Calculated properties

CrSeI (P4_2/mmc, no. 131) (transition: Curie) was studied in r2SCAN fit to orders, where its θCW (fit to energies of magnetic configurations) equals 352 K, its magnon bandwidth W from a fit to the energies of magnetic configurations equals 95 meV and its spin-wave stiffness constant from a fit to the energies of magnetic configurations equals 80 meV Å².
CrAsO4 (chromium(III) arsenate) (Cmmm, no. 65) (transition: Néel) was studied in r2SCAN fit to orders, where its θCW (fit to energies of magnetic configurations) equals -270 K, its magnon bandwidth W from a fit to the energies of magnetic configurations equals 39 meV and its magnon velocity vm by energy-mapping analysis equals 16.9 km s⁻¹.